DFT results

We ran r²SCAN+U ΔSCF, scaled to measurement on SrAlSiN3 (space group Cc) and found that its estimated energy of Eu²⁺'s lowest 4f-5d absorption is 2.50 eV. When Si:P (28.5 nm, 3.1×10¹⁹ cm⁻³) on Si:B (2×10¹⁷ cm⁻³) after 1250 °C/0.028 s annealing is calculated with VASP (r²SCAN) with the Fermi model, the sheet resistance is 825 Ω/sq and the active dopant at the surface is 3.05 10¹⁹ cm⁻³. We ran DFT-r2SCAN on AgAl5S8 (space group F-43m) and found that its net magnetic moment is 0.00 μB/atom. We ran DFT-r2SCAN on MgRhP (space group Pnma) and found that its density is 5.94 g/cm³, its energy above competing phases is 16 meV/atom, its cohesive energy is 4.31 eV/atom and its states at Fermi level is 0.38 per eV per atom. When the (110) face of inverse perovskite Ba3PbO is calculated with r²SCAN+rVV10, the surface energy is 0.64 J/m2. We ran HSE06+D3 on InTcO4(TeO3) (space group P-3) and found that its calculated least direct gap is 3.40 eV, its density is 4.63 g/cm³ and its energy above competing phases is 76 meV/atom. When InP doped with cadmium to a concentration of 1.2×10¹⁵ cm⁻³ at a strain of +0.52% is calculated with effective-mass theory with HSE06 parameters and dopant level, in ionisation statistics, the freeze-out temperature is 77.1 K. When CsBS2 (space group P-6m2) is calculated with DFT-HSE06, the calculated band gap is 2.97 eV. When NV in diamond (charge state −1, cap: Si, back: Si, strain: (0, 0, −1)%, ¹³C abundance: 1%, ²⁹Si abundance: 10%) is calculated with r²SCAN hyperfine tensors, the nuclear memories per centre is 0.503. When In2Zr4N5 (space group P-3m1) is calculated with DFT-r2SCAN, the formation energy is -1.45 eV/atom. When Br|Ge2Si3|H at +1% strain with 25×10¹² electrons per cm² is calculated with Quantum ESPRESSO (PBE, charged gate), the Stark shift of the gap is 165 meV and the capacitance-equivalent thickness is 1.52 nm. We ran DFT-r2SCAN on GdPtP (space group P-6m2) and found that its volume is 19.4 Å³/atom.